Computed values

BiPt2Y2(100) surface [P4/mbm], 7.9 Å film by HSE03+SOC (remark: doubtful) -> mean density of states in a window of roughly ±0.2 eV centred on E_F 0.363 states/eV per atom
PdZn5 [Amm2], (010) surface, 7.0 Å film by r²SCAN -> mean density of states in a window of roughly ±0.2 eV centred on E_F 0.314 states/eV per atom
copper germanide(10-10) surface [P6_3/mmc], 13.6 Å film by PBEsol -> mean density of states in a window of roughly ±0.2 eV centred on E_F 0.339 states/eV per atom
C3Hf6N2O(100) surface [C2/m], 13.7 Å film by HSE06 -> mean density of states in a window of roughly ±0.2 eV centred on E_F 0.167 states/eV per atom
AgNiSr3 [C2/m] by WC -> mean density of states in a window of roughly ±0.2 eV centred on E_F 0.757 states/eV per atom
AlCo5(10-10) surface [P-62m], 7.4 Å film by r²SCAN -> mean density of states in a window of roughly ±0.2 eV centred on E_F 0.786 states/eV per atom, spin polarisation near the Fermi level -62.77 %, largest on-site spin moment 1.953 μB
AlIrTaTc(110) surface [F-43m], 6.5 Å film by HSE12s -> mean density of states in a window of roughly ±0.2 eV centred on E_F 0.438 states/eV per atom
In2Sn [C2/m] by LDA (remark: doubtful) -> mean density of states in a window of roughly ±0.2 eV centred on E_F 0.439 states/eV per atom
AsAuSn, thin (11-20)-oriented layer, about 8 Å thick (on the ordered crystal's own axes) by HSE06 -> mean density of states in a window of roughly ±0.2 eV centred on E_F 0.375 states/eV per atom
CoPdAs6 [C2/m], (100) surface, 8.4 Å film by PBEsol -> mean density of states in a window of roughly ±0.2 eV centred on E_F 0.264 states/eV per atom
AlNiW [Cmmm] by SOGGA -> mean density of states in a window of roughly ±0.2 eV centred on E_F 0.634 states/eV per atom
MgRh4Zr3 [R-3m] by HSE06 -> mean density of states in a window of roughly ±0.2 eV centred on E_F 0.616 states/eV per atom